Computed values

A free-standing 1.48 nm thick (110) film of OsAl (space group Pm-3m) (7 atomic layers) was studied in DFT-r2SCAN (remark: not checked against measurements), where its per-atom excess energy E_exc vs. bulk (0 K) equals 0.300 eV atom⁻¹ and its (E − E_bulk)/A at 0 K (A the nominal surface area) equals 2.65 J/m².